At the PBEsol on r2SCAN geometries level, a Ge-for-Mo substitution in AlMo3 (Pm-3n) (remark: not checked against measurements) shows a solution energy (against bulk Ge and bulk Mo) of 1.47 eV.

At the PBE0-D3(BJ) on r2SCAN+rVV10 geometries level, one N2 molecule in amorphous TiO2 network (most stable site in a single supercell, center 2.24 Å from the nearest unperturbed host atom, shortest guest–host distance d(N–Ti) = 2.36 Å) (remark: not checked against measurements; a learned potential made the glass; bonds of the glass change) shows a solution energy (from the free gas, negative if bound) of 1.38 eV.

According to optB86b-vdW on r2SCAN geometries, vacancy-assisted Ni migration in TiSi (titanium monosilicide) (Pnma) (Si-site substitution plus Si vacancy, b < c < a cell convention) (remark: not checked against measurements; an upper bound; activation energies built on it missed their lab check) has a migration barrier (along [010]) of 2.67 eV, a upper bound on the migration barrier (in all three dimensions) of 2.75 eV and a top of the highest hop in which the guest moves (above the lowest guest-vacancy pair) of 1.14 eV.

According to r2SCAN with semicore states, a Ga atom (bonded to 4 O at 1.82 to 1.88 Å) in amorphous indium gallium zinc oxide with an atomic ratio of In:Ga:Zn = 1:3:6 (defect-free, melt-quenched sample 8) (remark: such values missed their lab check; a learned potential made the glass) has a quadrupole coupling C_Q of ⁷¹Ga of 7.1 MHz.

According to r2SCAN with semicore states, an O atom (bonded to 4 In at 2.17 to 2.37 Å) in amorphous form of In2O3 (defect-free, melt-quenched sample 5) (remark: such values missed their lab check; a learned potential made the glass) has a quadrupole coupling C_Q of ¹⁷O of -2.82 MHz.

At the r2SCAN ΔSCF level, a Ru atom (bonded to 1 O at 1.93 Å and 9 Ru at 2.55 to 2.77 Å; bonded to the added O; 4.1 Å into the electrode from the electrode's other outer plane) at interstitial O (3.5 Å into the electrode from the electrode's outer plane) in a stack of sandwich of non-crystalline SiO2 between ruthenium (0001) slabs enriched in oxygen by 1.1 atoms per nm² (remark: atoms' shifts narrowly missed their lab check; one small model of the interface) shows a core-level Ru 3d binding-energy shift (relative to the same atom without the defect) of 0.23 eV.

At the r2SCAN ΔSCF on r2SCAN+rVV10 geometries level, an O atom (bonded to C and Hf, and to Hf of the surface; one of 2 alike) of intact adsorbed Hf(OtBu)4 on hydroxylated monoclinic HfO2(-111), with 2.3 terminal OH and 2.3 bridging OH per nm² (coverage 0.57 per nm²) (remark: not checked against measurements) shows a core-level O 1s binding-energy shift (relative to O bonded to C and Hf in gaseous Hf(OtBu)4) of -0.19 eV, an initial-state part of the O 1s shift (relative to O bonded to C and Hf in gaseous Hf(OtBu)4) of 0.94 eV and a final-state (screening) part of the O 1s shift (relative to O bonded to C and Hf in gaseous Hf(OtBu)4) of -1.13 eV.

According to r2SCAN meta-GGA, the carbon-oxygen complex with each atom occupying its own nickel vacancy in an off-centre position in NiAl (nickel monoaluminide) (Pm-3m) (CsCl type, 108-site supercell, r = 2.76 Å (lattice-site distance 2.86 Å), 2 common host neighbours, C has 1 Ni and 4 Al nearest neighbours, O has 4 Al and 1 Ni) has a change in the relaxation volume on pairing of 0.4 Å³, a largest displacement of a host atom of 0.32 Å, a Bader charge of C of -2.45 e, a shortest C-Ni distance of 1.95 Å, a displacement of C off the lattice site of 1.15 Å and a Bader charge of O of -1.71 e.

At the transition-state theory on RPBE with PBEsol's prefactor level, a single Ta adatom at a close-packed step on the V(110) surface (remark: the same calculation in r2SCAN+rVV10 missed its lab check on barriers; the adatom is metastable, as it's lower once it enters or rearranges the surface; the prefactor is assumed, and may be tenfold off; only a scale, as the barrier is under 3 kT) shows a rate per path of descending the step by exchange (250 °C) of 1.4e+11 s⁻¹ and a rate per path of descending the step by exchange (400 °C) of 2.4e+11 s⁻¹.

According to r2SCAN with half a core hole, the O atom (of those within 4 Å) whose 1s level changes most at an O vacancy (charge 0) in amorphous In-Zn-O with In:Zn = 1:2 (remark: such values missed their lab check; a learned potential made the glass; some sites may ionize in a larger cell; some sites aren't minima in HSE06; some sites include a lasting rearrangement of the glass) has a centroid of the O K-edge absorption (over 528 to 548 eV, with 1 eV broadening, calibrated to ZnO's measured peak, mean over the 3 sites where it's bonded to 1 In and 2 Zn) of 538.63 eV, a centroid of the O K-edge absorption (over 528 to 548 eV, with 1 eV broadening, calibrated to ZnO's measured peak, mean over the 9 sites where it's bonded to 1 In and 3 Zn) of 538.66 eV, a shift of the onset of the O K-edge absorption (relative to the same atom without the defect, mean over 26 sites) of -0.38 eV, a shift of the onset of the O K-edge absorption (relative to the same atom without the defect, lowest of 26 sites) of -1.05 eV, a shift of the onset of the O K-edge absorption (relative to the same atom without the defect, highest of 26 sites) of 0.17 eV and a scatter (1σ) of the shift of the onset of the O K-edge absorption (over 26 sites) of 0.30 eV.

According to rev-vdW-DF2//r2SCAN+rVV10, the reaction H* + H* → H2(g) (recombinative desorption; both atoms leave one Si atom) with both atoms from the first of two neighbouring top atoms that aren't dimerised (SiH-H and SiH-H) on hydrogen-terminated Si(001)-2×1 surface, in-plane strain +3.0% (positive = tensile) (2.51 nm² slab cell) (remark: r2SCAN+rVV10 missed its lab check on barriers; the saddle may be that of another motion) has an activation barrier (largest rise from a minimum to a saddle) of 1.87 eV and a reverse barrier (largest rise from a minimum to a saddle) of 0.15 eV.

According to r2SCAN+rVV10, polar orthorhombic (Pca21) ZrO2 with Ga on 6.25% of the cation sites and compensating vacancies on 1.56% of the O sites (ε = -1% (biaxial), (001) film, Zr30Ga2O63 SQS supercell, uniform P reversal, oxygen moving across the cation planes via a Pbcm structure) (remark: not checked against measurements) has a switching barrier of 119.6 meV per formula unit, an energy of the reversed state relative to the start, with the dopants left in place of 11.2 meV per formula unit and a spontaneous polarization (half the charge switched along c) of 70.7 μC/cm².